1. adsorbate layer of CO on Ni<sub>2</sub>Al<sub>3</sub>(10-11) with Al termination, surface cell area 1.21 nm²: rev-vdW-DF2 work function (9.9 per nm²) 5.12 eV, mean Bader charge per adsorbate (9.9 per nm²) -0.70 e, work function (12.4 per nm²) 5.45 eV, mean Bader charge per adsorbate (12.4 per nm²) -0.52 e
2. orthorhombic titanium disilicide (space group No. 63), free-standing (001) slab, 1.07 nm thick,, 6-layer slab: r2SCAN meta-GGA (remark: this method missed its lab check on elements' work functions) work function 4.52 eV
3. initially clean NiSi(010) (Pnma setting, b the shortest axis) after adsorption of 7.1 N/nm², 1.13 nm² surface cell: r²SCAN+rVV10 (remark: a rebuilt layer, which a real surface needn't reach; the starting surface has a lower form) work function 4.79 eV, change in work function from the unmodified surface 0.01 eV
4. Ta (space group Im-3m), free-standing 2.04 nm diameter [100] nanowire, 60 atoms per repeat: RPBE on rescaled r²SCAN geometries (remark: this method missed its lab check on elements' work functions) work function 3.98 eV